DFT results

formula & space group & functional & shortest V–O distance [Å] & shortest Mg–O distance [Å] & shortest Li–O distance [Å] \\
\hline
V$_{3}$Mg$_{4}$LiO$_{12}$ & I-42d & DFT-r2SCAN & 1.71 & 2.01 & 2.24 \\